First-principles data

[r²SCAN] rock-salt InP [Fm-3m]: theoretical density = 5.837 g/cm³, average nearest-neighbor distance = 2.747 Å, unit-cell parameter a = 5.495 Å, average nearest-neighbor distance at the 6-coordinate In site = 2.747 Å [observed: InP (F-43m): density 4.81 g/cm³]
[HSE] InS [Pnnm], +1% uniaxial strain along [001]: theoretical band-gap energy = 2.5 eV [observed: unstrained InS (orthorhombic, Pnnm): band gap 1.9 eV]
[r²SCAN] Cr2CN [Pmma]: theoretical density = 6.600 g/cm³, average nearest-neighbor distance = 2.025 Å
[r²SCAN] Cu6IrNi [P4/mmm]: ΔEf = 0.1 eV/atom
[DFT-LDA] CdH2F4 [Fddd] (remark: doubtful: it includes the strain energy of another functional's geometry): ΔEf = -2.1 eV/atom
[GGA-PBEsol] AlCo [R-3m]: average volume per atom = 12 Å³/atom
[HSE] Ag7Al [Fm-3m]: K0 = 95 GPa
[HSE] Hf2TiIrO8 [C2/m], -4.5% biaxial strain in the (001) plane: net magnetization = 0.1 μB per atom
[HSE06+D3] C8H6S2 [P21/c], -1.5% uniaxial strain along [001]: theoretical min. direct gap = 3.589 eV, reciprocal of the direction-averaged inverse hole effective mass = 5.530 m_e, elastic strain energy = 0.142 meV atom⁻¹, uniaxial stress σ (positive in tension) = -0.084 GPa
[GAM] Hf2Ta5 [I4/mmm]: theoretical band-gap energy = 0.0 eV
[HSE] Cs2BaZn2Se4 [C2/m]: theoretical min. direct gap = 2.745 eV
[r²SCAN] LaTaO4 [I41/a], at 15 GPa: electron band mass = 1.78 m_e
[SCAN] Na2Se3Si [Cmc2_1] (remark: doubtful: the cell isn't fully relaxed): reciprocal of the direction-averaged inverse hole effective mass = 1.037 m_e
[DFT-LDA] AgAu5P [P4/mmm]: density of states N(E) averaged over approximately EF ± 0.2 eV = 0.325 states/eV per atom
[EAM (force field)] B2 MoW, (001) biaxial strain, ε = +1% (remark: without LO-TO splitting): highest phonon wavenumber at q = 0 (without LO–TO splitting) = 192 1/cm
[r2SCAN+rVV10] Cl12ReTe2 [P-1], +2.4% strain along [001], no Poisson relaxation: average nearest-neighbor distance = 2.346 Å, shortest Re–neighbor distance in the first coordination shell = 2.358 Å, d_max from Re to its first coordination shell = 2.363 Å
[HSE] Ag5Au7Sb4O16 [P2]: theoretical band-gap energy = 0.0 eV
[GGA-PBEsol] AsAu3H3La3P2 [R3]: K0 = 93 GPa
[r²SCAN] Ca4SnTe5 [I4/mmm]: theoretical min. direct gap = 0.887 eV
[DFT-LDA] SSe6TeZr4 [P3m1]: density of states N(E) averaged over approximately EF ± 0.4 eV = 0.223 states/eV per atom
[HSE] InPd8Sn2 [C2/m], in the Au8InSn2 lattice: theoretical band-gap energy = 0.0 eV
[r²SCAN] InPtSi [P4/nmm], +1.5% strain along [110], no Poisson relaxation: density of states N(E) averaged over approximately EF ± 0.2 eV = 0.306 states/eV per atom, elastic strain energy = 2.331 meV atom⁻¹, uniaxial stress σ (positive in tension) = 2.513 GPa
[HSE] LaGaOSe2 [P4/nmm]: theoretical band-gap energy = 1.8 eV
[r²SCAN] AgCoCu3 [R3m], (0001) biaxial strain, ε = -3%: average volume per atom = 12 Å³/atom
[PET-MAD-S 1.6 (machine-learned potential)] Nb4PdPt5 [P4/mmm]: minimum optical phonon frequency ω_min at the Γ point (imaginary modes negative) = 41.29 1/cm
[HISS] Y2Ni4AlGe3 [P-4m2]: theoretical band-gap energy = 0.0 eV
[HISS] F6RaRb [P3] (remark: doubtful: the cells may differ in a second way, such as a distortion that only some of them made, so their differences needn't come from the stated change): density of states N(E) averaged over approximately EF ± 0.4 eV = 0.346 states/eV per atom
[HSE] LaNi2Sb2 [I4/mmm] (remark: doubtful: it includes the strain energy of another functional's geometry): ΔEf = -0.8 eV/atom
[r2SCAN+SOC] Al3La2Zn5 [P-4m2]: average volume per atom = 20 Å³/atom
[r2SCAN-L] Al4InN7Sc2 [R3m]: electron band mass = 0.42 m_e
[PET-OMat-S (machine-learned potential)] Ag3Ga2LaO6 [C2/m], +1% axial strain in the [100] direction: average volume per atom = 15 Å³/atom
[r²SCAN] Pd5Si2 [C2/c], at 8 GPa: average volume per atom = 14 Å³/atom